At the DFT (r2SCAN) level, Hf<sub>2</sub>Mn<sub>2</sub>Si<sub>2</sub>C (space group C2/m) shows a DOS at the Fermi level of 0.41 per eV per atom.
At the DFT (r2SCAN) level, U3Ta2NbC6 (space group C2/m) shows a DOS at the Fermi level of 0.70 per eV per atom.
At the DFT (r2SCAN) level, ZrRhSn (space group P-62m) shows a DOS at the Fermi level of 0.22 per eV per atom.
At the DFT (r2SCAN) level, EuIrGe3 (space group I4mm) shows a DOS at the Fermi level of 0.46 per eV per atom.